HSE06 gives a threefold-coordinated C atom with one dangling bond and three Si neighbours, near the interface between SiO2 and the polar (0001) and (000-1) faces of 4H-SiC (model no. 3) (1.0 Å into the 4H-SiC from interface 2, the C face, (000-1), of 4H-SiC against SiO2) (remark: one site in one model; this method failed its lab check) a (0/-1) charge transition level above the VBM of 4H-SiC of 1.88 eV, a 0/-1 ionization level below the CBM of 4H-SiC of 1.25 eV, a thermodynamic transition level ε(0/-1) relative to the valence band maximum of amorphous SiO2 of 4.53 eV and a trap depth below the conduction band of amorphous SiO2, 0/-1 transition of 2.94 eV.